Simulation summary

monoclinic Mo₄S₃Te₅ [Cm] (uniaxial strain ε = -2.4% along [010]) was studied in rVV10, where its me* equals 0.63 m₀.
tetragonal Sn₄PbSeTe₄ [I4mm] was studied in PBE, where its formation energy per atom equals -0.32 eV per atom.